First-principles data

We ran DFT-PBEsol on Ti5Cu3Al2 (P3m1) and found that its density of states N(E) averaged over approximately EF ± 0.4 eV is 0.843 states/eV per atom.